Calculated properties

According to PBEsol, V2Al (Cmcm) has a density of states within about 0.2 eV of the Fermi energy of 0.891 states/eV per atom, a G_Hill of 64.98 GPa, a Young's modulus (Voigt–Reuss–Hill average) of 172.5 GPa, an energy per atom referenced to the I4/mmm structure of 40.01 meV atom⁻¹, a Voigt-Reuss-Hill Poisson ratio ν_VRH of 0.327 and a longitudinal sound velocity v_l (polycrystalline) of 6.945 km/s.
At the r²SCAN+D4 level, rhombohedral Au2Al2C3 (R3m) (pressurized to 3 GPa) shows a density of states within about 0.2 eV of the Fermi energy of 0.380 states/eV per atom.
At the HSE06 level, WTaMoNi5 (Cm) shows a density of states within about 0.2 eV of the Fermi energy of 0.494 states/eV per atom.
According to rev-vdW-DF2, monoclinic Y3Sc3C2 (C2/m) (C2/m-ordered, unlike-pair fraction 50%) has a density of states within about 0.2 eV of the Fermi energy of 1.220 states/eV per atom.
According to WC, tetragonal LaCoAuGa2 (P4/nmm) has a density of states within about 0.2 eV of the Fermi energy of 0.846 states/eV per atom.
At the r²SCAN level, tetragonal BaLaFeTaO6 (I-4) (ε = -2.4% along [100], all other strain components zero) (remark: doubtful: the cells may be in different spin or electronic states, so their differences needn't come from the stated change) shows a density of states within about 0.2 eV of the Fermi energy of 0.169 states/eV per atom and a largest atomic spin magnetic moment of 3.507 μB.
At the LDA level, PdNiAu6 (I4/mmm) (+2% biaxial strain in the (001) plane, other dimensions held) shows a density of states within about 0.2 eV of the Fermi energy of 0.511 states/eV per atom.
At the TM level, TaAgCu (P4/nmm) shows a density of states within about 0.2 eV of the Fermi energy of 0.437 states/eV per atom.
According to PBEsol, Sr2IrPtSi2 (P-4m2) has a density of states within about 0.2 eV of the Fermi energy of 0.328 states/eV per atom.
According to HISS+SOC, Zr3TiC2In2 (P3m1) has a density of states within about 0.2 eV of the Fermi energy of 0.211 states/eV per atom.
According to TPSS, CaPtGa6 (P4/mmm) (+1% biaxial strain in the (001) plane) has a density of states within about 0.2 eV of the Fermi energy of 0.277 states/eV per atom.
According to PBEsol, monoclinic AlCu5 (P2/m) has a density of states within about 0.2 eV of the Fermi energy of 0.279 states/eV per atom.